Simulation summary

When dissolved Nb in hexagonal B2 Zr1 [P6/mmm] (rich limits set by the pure elements or spontaneous vacancies, ignoring other compounds) is calculated with RPBE on r2SCAN geometries (remark: the same calculation in r2SCAN missed its lab check; may not be converged with the cell's size; this route is in doubt), the equilibrium activation energy for diffusion by the Zr vacancy mechanism, relative to its most stable site (Zr-rich limit) is 11.18 eV and the B-rich equilibrium activation enthalpy of diffusion via V_Zr, with its most stable site as the zero of energy is 8.20 eV. We ran PBEsol on r2SCAN geometries on dissolved Li in cubic C1 Zr1 [Fm3̄m] (rich limits set by the pure elements or spontaneous vacancies, ignoring other compounds) (remark: the same calculation in r2SCAN missed its lab check) and found that its equilibrium activation energy for diffusion by the Zr vacancy mechanism, relative to its most stable site (Zr-rich limit) is 11.61 eV and its C-rich equilibrium activation enthalpy of diffusion via V_Zr, with its most stable site as the zero of energy is 9.67 eV.